First-principles data

| formula | space group | case | method | density of states within about 0.4 eV of the Fermi level [states/eV per atom] |
|---|---|---|---|---|
| rhombohedral Si2GeSn | #160 | neutral vacancy on the silicon sublattice (next to 4 Ge), 32-atom cell | DFT (PBEsol) | 0.145 |